Calculated properties

* α-cristobalite SiO2(101) with 4.9 single silanols per nm², N atom (in C16H41N4Nb; bonded to H, 2 C and Nb; donating an H bond to O; N-C 1.49 Å, N-Nb 2.38 Å) of reacted Nb(NtBu)(NEt2)3 (turned into C16H41N4Nb (with H2 from the slab, on O)), coverage 0.61 per nm²: PBEsol ΔSCF on r2SCAN+rVV10 geometries (remark: not checked against measurements; other products may be lower) core-level N 1s binding-energy shift (relative to N bonded to 2 C and Nb in gaseous Nb(NtBu)(NEt2)3, a mean over 3 such atoms) 2.71 eV
* monoclinic HfO2 [P21/c], Sc on Hf's site next to interstitial Cu, charge +1, spin 1/2, about C1 symmetry, nucleus: Cu with 4 O at 1.90 to 1.93 Å, 1 Sc at 2.51 Å and 1 Hf at 2.59 Å, part of the defect and with the most spin: HSE06 (remark: transition-metal guests' couplings missed their lab check; much of the isotropic part may be the PAW potential's error; the orbital term is left out, and may be large) principal ⁶³Cu hyperfine value (smallest in size) -105 MHz, principal ⁶³Cu hyperfine value (middle in size) -110 MHz, principal ⁶³Cu hyperfine value (largest in size) -889 MHz, core-polarization part of the isotropic ⁶³Cu hyperfine coupling -195 MHz